Calculated properties

formula  case  method  ECN of Zr  average length of bonds to Zr [Å]  ECN of O  average length of bonds to O [Å]
ZrO2 with the tetragonal P42/nmc structure  lattice-matched to the polar phase's (001) plane under -3% biaxial strain, in its own preferred orientation by energy  r2SCAN+rVV10  6.6  2.139  3.3  2.139